Calculated properties

[DFT (r2SCAN)] calcium tungsten indium arsenide Ca3WInAs5 (Cm): E_f = -0.76 eV atom⁻¹
[DFT (r2SCAN)] Li5AlSe4 (P-42m): E_f = -1.27 eV atom⁻¹
[r2SCAN+U] NaMnMoO4F (C2/c): E_f = -2.28 eV atom⁻¹
[DFT (r2SCAN)] CaSn(CO3)2 (P2_1/c): E_f = -1.89 eV atom⁻¹
[DFT (r2SCAN)] BaSiAs2S6 (C2), nonmagnetic calculation: E_f = -0.83 eV atom⁻¹
[DFT (r2SCAN)] cadmium niobium oxide Cd4Nb2O9 (P3c1): E_f = -2.04 eV atom⁻¹
[r2SCAN+U] CuNiCoFeO4 (P2_1/c): E_f = -1.24 eV atom⁻¹
[DFT (r2SCAN)] Cr-Au-Bi compound CrAu7Bi (Cm): E_f = 0.01 eV atom⁻¹
[r2SCAN+rVV10] tungsten sulfide W2S3 (P2_1/m), nonmagnetic calculation: E_f = -0.62 eV atom⁻¹
[r2SCAN+rVV10] ScSbSe2 (P2_1/m): E_f = -1.25 eV atom⁻¹
[r2SCAN+rVV10] Al2MoSe4 (R-3): E_f = -0.80 eV atom⁻¹
[DFT (r2SCAN)] strontium oxide SrO2 (C2): E_f = -1.86 eV atom⁻¹ [experiment: SrO2 (I4/mmm): formation enthalpy -633.4 kJ/mol (298 K)]
[DFT (r2SCAN)] CaY4Co4RuC5 (P4_2/m): E_f = -0.28 eV atom⁻¹
[DFT (r2SCAN)] ThFeAsN (P4/nmm): E_f = -1.25 eV atom⁻¹
[hybrid DFT (HSE06)] Cs3Mn3InAsF9 (C222): E_f = -2.52 eV atom⁻¹
[optB86b-vdW] GeMo2Te5 (R3m): E_f = -0.15 eV atom⁻¹